[DFT (LDA)] indium nitride(1 1 0) (F-43m, cubic), 8.9 Å film: E_surf = 1.6 J m⁻²
[PET-OMAD-S (machine-learned potential)] In2AlAs2Sb(11-20) (P3m1, trigonal), 6.5 Å film: E_surf = 0.5 J m⁻²
[DFT-PBE] SrAlGe (strontium aluminum germanide) (P-6m2, hexagonal), (11-20) surface, 4.3 Å film: E_surf = 0.8 J m⁻²
[DFT-PBEsol] delta-tungsten mononitride(11-20), 5.7 Å film: E_surf = 2.0 J m⁻²
[PW91] intermetallic Mg2PtAg(1 1 0) (P4/mmm, tetragonal), 8.8 Å film (remark: doubtful: it includes the strain energy of another functional's geometry): E_surf = 0.9 J m⁻²
[SevenNet-0 (machine-learned potential)] rhombohedral lanthanum oxyfluoride(11-20) (R-3m, rhombohedral), 8.0 Å film: E_surf = 0.8 J m⁻²
[DFT-PBE] CoTe2 (Pa-3), (110) surface, 6.7 Å film: E_surf = 0.6 J m⁻²
[DFT-r2SCAN] Sc3In2N5 (scandium indium nitride) (C2/m, monoclinic), (1 0 0) surface, 4.6 Å film: E_surf = 2.6 J m⁻²